Simulation summary

[LDA] MgCd2Zn3S6 (No. 156): me* = 0.16 m₀
[HSE06+D3] β-GaS (P63/mmc): calculated Eg = 2.55 eV [lab value: band gap 2.5 eV]
[PET-OMat-S (machine-learned potential)] CaPbTe2 (No. 166): elastic stiffness constant C44 = 31.06 GPa, Voigt-Reuss-Hill Poisson ratio ν_VRH = 0.259, polycrystalline longitudinal sound velocity = 3.277 km/s, polycrystalline transverse sound velocity = 1.869 km/s, Debye temperature derived from elastic moduli = 190.2 K
[AM05] Mg3Rh3Ge (No. 166): average volume per atom = 16.1 A^3/atom
[r2SCAN] MoPt2Cu (Pmmm): cell parameter a = 2.749 Å, cell length b = 3.865 Å, lattice parameter c = 5.410 Å, volumetric mass density = 15.88 g cm⁻³, mean distance to the closest neighbouring atom = 2.700 Å
[PET-OMat-S (machine-learned potential)] MgZrCo (No. 63): E_form = -0.22 eV per atom
[r2SCAN] MgLuNO (No. 51): calculated minimum direct band gap = 1.738 eV
[r²SCAN+rVV10] TiRh2Ge2 (No. 139), biaxial ε∥ = +2%, (001) plane: N(E) within ~0.2 eV of EF = 0.606 states/eV per atom